According to DFT-PBEsol, BaCaZnAs2 [Cmc21] has a K0 of 48 GPa.
At the DFT-PBEsol level, Y2Mn2CSi2 [C2/m] (at 1.5 GPa) shows a DOS near EF (about ±0.2 eV) of 0.691 states/eV per atom, a spin polarization near EF of -8.70 % and a maximum local spin moment of 0.443 μB.